First-principles data

PtPdCo2 [Pmmm]; PET-OMat-S (machine-learned potential) (remark: without LO-TO splitting); highest phonon wavenumber at q = 0 (without LO–TO splitting) 213 cm-1
cobalt nickel silicide Co₄NiSi₁₀ [Immm, no. 71], shear strain of +3.6% between the [100] and [001] directions; DFT-PBEsol; calculated energy band gap 0.00 eV